Q: What does r2SCAN give for NiIrPd2Si8 (P2/m)?
A: The avg. distance from Pd to its 8 NNs is 2.478 Å.